Calculated properties

According to TASK, a vacant O site with 2 hydrogen atoms introduced, located close to where amorphous Al2O3 meets the (001) face of bixbyite In2O3 (2.4 Å into the bixbyite In2O3 from interface 1) (remark: one site in one model; shallow levels aren't counted; the passivant doesn't stay bonded at the defect; a nearby site is lower; a lower state of another sort isn't counted; its depth differs with its charge) has a stable charge state with the Fermi level at the valence band maximum of bixbyite In2O3 of 4 e and a stable defect charge at EF − E_VBM = Eg in bixbyite In2O3 of 0.00 e.